Computed values

ordinary Si-O bond in the near-interface region of a-SiO₂ on a-InGaZnO₄, model 2, 2.1 Å into the amorphous SiO2 from interface 1, total charge 0, reaction: Si-O + a free H atom → Si• + H-O; r2SCAN+rVV10 (remark: one path at one site in one model; an end point may not be fully relaxed; a higher saddle may be missing; more than one step, with one saddle converged; not checked against measurements); energy of the transition state relative to the neutral site alone and a free H atom 0.72 eV